First-principles data

Calculations on ferroelectric LiTaO3 (R3c) with BEEF-vdW yield a calculated energy gap of 3.93 eV. In the lab, it shows a band gap of 4.6 eV.